Ca6MnN5 (space group P6_3/mcm), FM | HSE | net spin moment 0.17 μ_B/atom
Co4Cu3Al7 (space group P3m1), -1.6% uniaxial strain along [11-20] | GGA-PBE | net spin moment 0.23 μ_B/atom